DFT results

compound	space group	case	theory	remark	result
RhRu3	P63/mmc, no. 194	Mn_{Ru}, 1 in 18	vdW-DF2	doubtful: it includes the strain energy of another functional's geometry	ΔE_sub -0.6 eV
ScBN2(001)	C2/m, no. 12	14.6 Å film	r2SCAN meta-GGA	-	surface energy per unit area 0.7 J m⁻²
FeIrCaGe2	I-4m2, no. 119	-	SOGGA	-	density of electronic states g(E) within roughly 0.2 eV on either side of the Fermi level 0.716 states/eV per atom; spin polarization near E_F -53.73 %; largest single-site spin moment (m_max) 0.931 Bohr magnetons
Rh3Ni4	I4/mmm	-	DFT (PBEsol)	-	volume per atom 12 Å^3/atom
V2SrO6(010)	C2/m, no. 12	3.6 Å film	HISS+SOC	-	calculated minimum direct band gap 4.597 eV
ZrS2I2	C2/m	neutral I-on-S antisite (site 1 of 2), 30-atom cell, from the pure elements	r²SCAN+D3(BJ)	-	E_form 0.9 eV
AcCuTeO6	P312	-	r2SCAN meta-GGA	-	cell parameter a 5.171 Å; c-axis length 5.408 Å; D_calc 6.818 g/cm³; average nearest-neighbor distance 2.001 Å; minimum interatomic distance 1.927 Å
Mo3Ta(100)	P4/nmm, no. 129	9.5 Å film	PET-OMAD-S (machine-learned potential)	-	surface energy per unit area 3.6 J m⁻²
Mo3Ir	Pm-3n	-	r²SCAN+SOC	-	density of electronic states g(E) within roughly 0.4 eV on either side of the Fermi level 1.036 states/eV per atom
ordered Ba0.5Sr0.5Si2	P2/m, no. 10	-	TPSS	-	density of electronic states g(E) within roughly 0.4 eV on either side of the Fermi level 0.250 states/eV per atom
Co3Mo2Si4	Imm2, no. 44	-	MACE-MPA-0 (machine-learned potential)	-	E_form -0.3 eV/atom
IrRuO4	Cmmm, no. 65	-	PBEsol+DMFT	-	largest screened d-shell local moment in the paramagnetic phase 0.361 Bohr magnetons; maximum equal-time d-shell moment 1.500 Bohr magnetons
chalcopyrite MgSiN2	I-42d	-	DFT (PBEsol)	doubtful: it relaxed to a cell whose proportions differ from the given one's by over 8%	volume per atom 11 Å^3/atom
Sn2YMg	P4/mmm, no. 123	Ca_{Mg}, 1 in 8	OFR2	doubtful: it includes the strain energy of another functional's geometry	ΔE_sub -0.4 eV
CePdGa6	P4/mmm	-	DFT-LDA	-	density of electronic states g(E) within roughly 0.4 eV on either side of the Fermi level 1.522 states/eV per atom
W5Ta4(10-10)	P-3m1, no. 164	15.7 Å film	r2SCAN meta-GGA	-	surface energy per unit area 3.5 J m⁻²